Calculated properties

formula, space group, system, functional, remark, defect formation energy [eV]
monoclinic ZrTaS4, P2/m, "neutral point defect Ta_Zr, 24-atom cell, from the pure elements", r2SCAN+D3(BJ), -, 1.8
α-cristobalite SiO2, P4_12_12, "neutral point defect V_Si, 24-atom cell, Si-rich", AM05, doubtful: it includes the strain energy of another functional's geometry, 15.6
trigonal Al5Cu2Ni2Pt, P3m1, "neutral point defect Ni_i, 30-atom cell, from the pure elements", LDA, -, -0.9
rhombohedral Si3Ge7, R3m, "neutral point defect Ge_Si (site 3 of 3), 40-atom cell, Si-rich", PBEsol, doubtful, -0.1
triclinic Bi2Sb4Se2Te7, P1, "neutral point defect V_Sb (site 3 of 4), 30-atom cell, from the pure elements", PBE+D3(BJ), doubtful, 1.8
cubic SnSi3Ge4, P-43m, "neutral point defect V_Ge, 32-atom cell, from the pure elements", LDA, -, 2.1
trigonal Al2Mo3Ti3C4, P3m1, "neutral point defect V_Ti (site 1 of 3), 48-atom cell, from the pure elements", SevenNet-l3i5 (machine-learned potential), -, 4.3
monoclinic Pd2PtIrSi4, Pm, "neutral point defect O_i, 32-atom cell, from the pure elements", SevenNet-0 (machine-learned potential), -, -1.2
trigonal SnSi2Ge3, P3m1, "neutral point defect Li_i, 24-atom cell, from the pure elements", rSCAN, doubtful: it includes the strain energy of another functional's geometry, 0.2
orthorhombic TaNb2ZrSi8, C222, "neutral point defect V_Nb, 36-atom cell, from the pure elements", PBE, -, 3.7
In3PSb2, P3m1, "neutral Sb-on-P antisite, 24-atom cell, from the pure elements", PBE, -, 0.0
tetragonal Nb2TiCN2, I4mm, "neutral point defect V_Ti, 30-atom cell, from the pure elements", PET-MAD-S 1.6 (machine-learned potential), -, 3.2
monoclinic InScN2, P2/m, "neutral point defect V_Sc (site 2 of 2), 24-atom cell, from the pure elements", SevenNet-l3i5 (machine-learned potential), -, 7.1
tetragonal TaAlBa2O6, P4/mmm, "neutral point defect V_Ta, 40-atom cell, from the pure elements", PBEsol, doubtful: it includes the strain energy of another functional's geometry, 15.2
hexagonal MoPtTe4, P-6m2, "neutral point defect Pt_Te (next to 3 Mo), 24-atom cell, from the pure elements", PET-OMat-S (machine-learned potential), doubtful: it includes the strain energy of another functional's geometry, 1.8
cubic NbC, F-43m, "neutral point defect V_C, 32-atom cell, C-rich", PBEsol, -, 1.5